Calculated properties

[r2SCAN meta-GGA] Sc₄RhPt₅ (C2/m): (ρλ)_max (worst transport axis) = 22.6 ×10⁻¹⁶ Ω m²
[r2SCAN meta-GGA] ScZrAl2 (Pmmm): (ρλ)_max (worst transport axis) = 16.9 ×10⁻¹⁶ Ω m²
[r2SCAN meta-GGA] Ba₂Mg₃Si₄ (C2/m): (ρλ)_max (worst transport axis) = 107 ×10⁻¹⁶ Ω m²
[r2SCAN meta-GGA] WNiRh₆ (C2/m): (ρλ)_max (worst transport axis) = 8.84 ×10⁻¹⁶ Ω m², spin polarisation of the current = -16 %
[r2SCAN meta-GGA] CeMgNi₂As₂ (P3̄m1): (ρλ)_max (worst transport axis) = 25.6 ×10⁻¹⁶ Ω m²
[r2SCAN meta-GGA] EuScIn6 (P4/mmm): (ρλ)_max (worst transport axis) = 17.9 ×10⁻¹⁶ Ω m²
[r²SCAN+rVV10] MgCuSn₂As₄ (I4̄): (ρλ)_max (worst transport axis) = 26.7 ×10⁻¹⁶ Ω m²
[r2SCAN meta-GGA] ScTiIr₂ (P4/mmm): (ρλ)_max (worst transport axis) = 23.9 ×10⁻¹⁶ Ω m²
[r2SCAN meta-GGA] PuPt₂Si₂ (P4/nmm): (ρλ)_max (worst transport axis) = 42.9 ×10⁻¹⁶ Ω m²
[r2SCAN meta-GGA] Ti₁₃Bi₃ (Amm2): (ρλ)_max (worst transport axis) = 50.9 ×10⁻¹⁶ Ω m², spin polarisation of the current = 26 %
[r2SCAN meta-GGA] CaY3Ru (P21/m): (ρλ)_max (worst transport axis) = 36.5 ×10⁻¹⁶ Ω m², spin polarisation of the current = 15 %
[r²SCAN+rVV10] YNiTe₂ (P2/m): (ρλ)_max (worst transport axis) = 39.7 ×10⁻¹⁶ Ω m²
[r2SCAN meta-GGA] Ta₂C (Pbcn): (ρλ)_max (worst transport axis) = 32.3 ×10⁻¹⁶ Ω m²
[r²SCAN+rVV10] BaPd₂Sb₂ (I4/mmm): (ρλ)_max (worst transport axis) = 37.6 ×10⁻¹⁶ Ω m²
[r2SCAN meta-GGA] Pd₄PtSn₁₀ (R3̄m): (ρλ)_max (worst transport axis) = 18.8 ×10⁻¹⁶ Ω m²
[r2SCAN meta-GGA] ScTiBe2Si2 (P-3m1): (ρλ)_max (worst transport axis) = 17.4 ×10⁻¹⁶ Ω m²
[r2SCAN meta-GGA] CaRuIrSi2 (I-4m2): (ρλ)_max (worst transport axis) = 17.9 ×10⁻¹⁶ Ω m²
[r2SCAN meta-GGA] Ti₉C₂O₄ (P3̄c1): (ρλ)_max (worst transport axis) = 22.6 ×10⁻¹⁶ Ω m²
[r2SCAN meta-GGA] Ba₂AgZn₄Ga₃ (P4̄m2): (ρλ)_max (worst transport axis) = 33.5 ×10⁻¹⁶ Ω m²
[r2SCAN meta-GGA] HfNbRu2 (Pmma): (ρλ)_max (worst transport axis) = 31.9 ×10⁻¹⁶ Ω m², spin polarisation of the current = 1 %
[r2SCAN meta-GGA] Ti₅Mn (P4/mmm): (ρλ)_max (worst transport axis) = 27.1 ×10⁻¹⁶ Ω m²
[r2SCAN meta-GGA] Y₃IrAg₂ (Cmmm): (ρλ)_max (worst transport axis) = 16.9 ×10⁻¹⁶ Ω m²
[r2SCAN meta-GGA] Mg₆Ni₂In (Immm): (ρλ)_max (worst transport axis) = 19.2 ×10⁻¹⁶ Ω m²
[r2SCAN meta-GGA] CeFe₂Si₂ (I4/mmm): (ρλ)_max (worst transport axis) = 35.3 ×10⁻¹⁶ Ω m², spin polarisation of the current = 26 %
[r2SCAN meta-GGA] Ir₂Te₃ (R3̄c): (ρλ)_max (worst transport axis) = 491 ×10⁻¹⁶ Ω m²
[r2SCAN meta-GGA] Pd₆Sn₂P (P6̄2m): (ρλ)_max (worst transport axis) = 27.9 ×10⁻¹⁶ Ω m²
[r2SCAN meta-GGA] YScMo2 (P4mm): (ρλ)_max (worst transport axis) = 17.8 ×10⁻¹⁶ Ω m²
[r2SCAN meta-GGA] HfTaIr₂ (P4/mmm): (ρλ)_max (worst transport axis) = 11.1 ×10⁻¹⁶ Ω m²
[r2SCAN meta-GGA] Mg₄Ag₂Au₃ (C2/m): (ρλ)_max (worst transport axis) = 11.6 ×10⁻¹⁶ Ω m²
[r2SCAN meta-GGA] Ti₂MoGe (P4/mmm): (ρλ)_max (worst transport axis) = 17.8 ×10⁻¹⁶ Ω m²
[r2SCAN meta-GGA] YAu4In3 (R-3m): (ρλ)_max (worst transport axis) = 15.6 ×10⁻¹⁶ Ω m²
[r2SCAN meta-GGA] Cu₃V₄S₈ (Cm): (ρλ)_max (worst transport axis) = 281 ×10⁻¹⁶ Ω m², spin polarisation of the current = 100 %